According to r2SCAN meta-GGA, RbKMg2BiSb in No. 44 has a Hill-averaged shear modulus GH of 13.78 GPa, a VRH Young's modulus of 34.21 GPa, a RbKMg2Bi2–RbKMg2Sb2 mixing energy (P4mm endmembers as reference) of 1.238 meV per atom, a Poisson's ratio from the Hill-averaged bulk and shear moduli of 0.241, a vL (polycrystal) of 3.139 km s⁻¹ and a transverse sound velocity vt of the polycrystalline aggregate of 1.833 km s⁻¹.